DFT results

[HSE06] SiO2 film on the Si(001) substrate in model 3, O atom (bonded to 2 Si at 1.60 Å with an angle of 163°; 5.5 Å from the defect's centre; 3.6 Å into the amorphous SiO2 from the interface) at interstitial H (charge +1; 4.8 Å into the amorphous SiO2 from the interface) in a stack (remark: one small model of the interface): O IAO charge (ground state) = -0.92 e